Computed values

Ta$_{12}$CrAl$_5$C$_6$ in P$\bar{6}$2m, double counting: fixed, bands: r2scan, kelvin: 600
functional: r2SCAN+DMFT at 600 K with a fixed double counting
magnetic ions' share of the states at the poorer edge of the gap by DMFT, taken as 0 if there is no gap or a wide band sets it: 0.00 %

RuOs$_2$Ir in Amm2
functional: r²SCAN
volume: 13.9 Å³/atom

YNiTiS5 in Pbam
functional: r2SCAN+rVV10
magnetic moment: 0.12 μB/atom

MgFe$_5$As$_6$ in P2$_1$/m
functional: r²SCAN
largest atomic moment: 2.58 μB
magnetisation: 0.00 T
size of the spin polarisation at Fermi level: 0.00 %
lead of parallel spins over the best other order: -61 meV per magnetic atom

monoclinic Cu1 La2 N4 Si1 in P2₁/m, No. 11
functional: r²SCAN
computed band gap: 0.00 eV

monoclinic Cu2 O6 Rh1 Ti1 in P2₁, No. 4
functional: r²SCAN
volume: 10.2 Å³/atom

GeS3 in Pnma
functional: r2SCAN+rVV10
computed band gap: 2.53 eV
observed: GeS3 (amorphous): optical gap 2.73 eV

ZrCu$_3$ in P2$_1$/c, NM calculation
functional: r²SCAN
density: 8.28 g/cm³
cohesive energy: 4.51 eV/atom
states at Fermi level: 0.482 per eV per atom